According to MS1, the point defect Ga_{B} in AlB2-type zirconium diboride (1-in-16 replacement) has a mean density of states in a window of roughly ±0.4 eV centred on EF of 0.109 states/eV per atom.
According to DFT (r2SCAN), the point defect Al_{Fe} in cubic FeV3 (Pm-3n) (1-in-8 replacement) has a substitution energy E_sub of -0.47 eV.
According to hybrid DFT (HSE06), monoclinic ordered Mg0.2Zn0.8Se0.2Te0.3S0.5 (Pm) has a directionally averaged hole effective mass (harmonic mean) of 0.369 m_e.
According to DFT (r2SCAN), the point defect Te_{Al} (site 1 of 2) in rhombohedral aluminum carbide (1-in-16 replacement) has a unit cell dimension a of 3.392 angstrom, a c lattice constant of 25.72 angstrom, an average bond length at the dopant site (4 nearest neighbors) of 2.252 angstrom and a relative change in volume per atom of 4.789 %.
According to hybrid DFT (HSE06), Sr5CaSeTe5 (Cm) has an excess enthalpy over a mechanical mixture of C2/m Sr6SeTe5 and C2/m Ca6SeTe5 of 6.369 meV per atom.
According to DFT (r2SCAN), tetragonal Fe2Ni2Pd(100) (P4/mbm) (10.1 Å thin film) has a mean density of states in a window of roughly ±0.2 eV centred on EF of 0.655 states/eV per atom, a near-EF spin polarization of -59.93 % and a maximum atom-resolved spin moment of 3.207 Bohr magnetons.
At the DFT (r2SCAN) level, cubic AgCs2F6Lu(110) (Fm-3m) (9.7 Å thin film) shows an average distance from each atom to its closest neighbor of 2.336 angstrom, a vertical distance between the film's topmost and bottommost nuclei of 9.128 angstrom and a smallest interatomic separation of 2.071 angstrom.
According to r2SCAN+rVV10, the neutral point defect V_{Cs} in trigonal CsH6IrPb (P3m1) (72-atom simulation cell, with respect to the elemental phases) has an energy of formation of 3.33 eV.
According to DFT-LDA, Mn3FePdNi5 (Pmm2) (remark: doubtful: it includes the strain energy of another functional's geometry) has an excess enthalpy over a mechanical mixture of Pmmm Fe4PdNi5 and Pmmm Mn4PdNi5 of 5.091 meV per atom.
According to DFT (r2SCAN), the neutral point defect Al_{Si} in tetragonal Al2ScSi (I-4m2) (36-atom simulation cell, with respect to the elemental phases) has an energy of formation of 0.04 eV.
According to DFT (r2SCAN), hexagonal CVZr2(11-20) (P63/mmc) (6.4 Å thin film) (remark: doubtful) has an average distance from each atom to its closest neighbor of 2.268 angstrom, a vertical distance between the film's topmost and bottommost nuclei of 4.970 angstrom and a smallest interatomic separation of 2.116 angstrom.
According to r2SCAN+D3(BJ)-ATM, hexagonal GaYZn2(10-10) (P63/mmc) (3.7 Å thin film) has a work function of 3.36 eV.